Crystal  Space group  Method  Mean density of states in a window of roughly ±0.2 eV centred on EF [states/eV per atom]
Mn4GaZn  #65  DFT-r2SCAN  0.928